Calculated properties

ZrSnO4 [I-4m2], ε_biax = +1.6% in the (001) plane
functional: HSE06
theoretical energy band gap: 4.77 eV

In4BiSb3 [I4mm], at 1 GPa
functional: r2SCAN+D4
theoretical energy band gap: 0.00 eV

Ca5SeS3Te [Cm], on the lattice of Sr5SeS3Te
functional: PBEsol
theoretical energy band gap: 2.17 eV

KInO2 [P63/mmc]
functional: HSE06
theoretical energy band gap: 3.72 eV